{"compound": "tetragonal HfO2 (P42/nmc)", "system": "clamped to the polar phase's (111) plane at 0% biaxial strain, in its own lowest orientation", "method": "DFT (PBEsol)", "remark": "the same calculation in r2SCAN+rVV10 missed its lab check", "energy referenced to the polar Pca21 film [meV per formula unit]": 75.9}
{"compound": "polar o-Hf0.5Zr0.5O2 with 6.25% of the cations replaced by Ge", "system": "clamped to the polar phase's (001) plane at -3% biaxial strain, in its own lowest orientation, one quasi-random Hf15Zr15Ge2O64 cell", "method": "r2SCAN+rVV10", "remark": "not checked against measurements", "energy referenced to the polar Pca21 film [meV per formula unit]": -51.5}
{"compound": "Gd-doped antipolar orthorhombic Pbca ZrO2 with 6.25% Gd on the cation sites and 1.56% charge-compensating O vacancies on the O sites", "system": "clamped to the polar phase's (111) plane at +1% biaxial strain, in its own lowest orientation, one quasi-random Zr30Gd2O63 cell", "method": "DFT-LDA", "remark": "not checked against measurements", "energy referenced to the polar Pca21 film [meV per formula unit]": -7.6}
{"compound": "polar Pca2₁ phase of HfO2 with 3.12 cat.% Mg and compensating vacancies on 1.56% of O sites", "system": "clamped to the polar phase's (111) plane at +1% biaxial strain, in its own lowest orientation, one quasi-random Hf31MgO63 cell", "method": "DFT (r2SCAN)", "remark": "not checked against measurements", "energy referenced to the polar Pca21 film [meV per formula unit]": 0.0}
{"compound": "tetragonal (P42/nmc) ZrO2 with Sr on 3.12% of the cation sites and compensating vacancies on 1.56% of the O sites", "system": "clamped to the polar phase's (111) plane at -1% biaxial strain, in its own lowest orientation, one quasi-random Zr31SrO63 cell", "method": "DFT-LDA", "remark": "the same calculation in r2SCAN+rVV10 missed its lab check", "energy referenced to the polar Pca21 film [meV per formula unit]": -5.5}
{"compound": "orthorhombic antipolar Hf0.5Zr0.5O2 (space group No. 61, Pbca) containing titanium on 6.25% of its cation sites", "system": "clamped to the polar phase's (111) plane at 0% biaxial strain, in its own lowest orientation, one quasi-random Hf15Zr15Ti2O64 cell", "method": "r2SCAN+rVV10", "remark": "not checked against measurements", "energy referenced to the polar Pca21 film [meV per formula unit]": -12.8}
{"compound": "polar Pca2₁ phase of Hf0.5Zr0.5O2 with 3.12 cat.% Ca and compensating vacancies on 1.56% of O sites", "system": "clamped to the polar phase's (111) plane at +1% biaxial strain, in its own lowest orientation, one quasi-random Zr16Hf15CaO63 cell", "method": "DFT (r2SCAN)", "remark": "not checked against measurements", "energy referenced to the polar Pca21 film [meV per formula unit]": 0.0}
{"compound": "antipolar orthorhombic (Pbca) HfO2 with Ca on 3.12% of the cation sites and compensating vacancies on 1.56% of the O sites", "system": "clamped to the polar phase's (111) plane at -2% biaxial strain, in its own lowest orientation, one quasi-random Hf31CaO63 cell", "method": "r2SCAN+rVV10", "remark": "not checked against measurements", "energy referenced to the polar Pca21 film [meV per formula unit]": -25.2}
{"compound": "antipolar orthorhombic (Pbca) ZrO2", "system": "clamped to the polar phase's (111) plane at -3% biaxial strain, in its own lowest orientation", "method": "DFT (PBEsol)", "remark": "not checked against measurements", "energy referenced to the polar Pca21 film [meV per formula unit]": -20.0}
{"compound": "tetragonal polymorph of HfO2 (P42/nmc) with cerium replacing 6.25% of the host cations", "system": "clamped to the polar phase's (111) plane at +2% biaxial strain, in its own lowest orientation, one quasi-random Hf30Ce2O64 cell", "method": "DFT (r2SCAN)", "remark": "the same calculation in r2SCAN+rVV10 missed its lab check; the tetragonal cell is distorted, and is tetragonal only on average", "energy referenced to the polar Pca21 film [meV per formula unit]": 26.4}
{"compound": "monoclinic Hf0.5Zr0.5O2 (P21/c)", "system": "clamped to the polar phase's (001) plane at +1% biaxial strain, in its own lowest orientation, one quasi-random Hf16Zr16O64 cell", "method": "r2SCAN+rVV10", "remark": "not checked against measurements", "energy referenced to the polar Pca21 film [meV per formula unit]": -37.9}
{"compound": "polar o-ZrO2 with 6.25% of the cations replaced by Ti", "system": "clamped to the polar phase's (111) plane at -2% biaxial strain, in its own lowest orientation, one quasi-random Zr30Ti2O64 cell", "method": "r2SCAN+rVV10", "remark": "not checked against measurements", "energy referenced to the polar Pca21 film [meV per formula unit]": -0.4}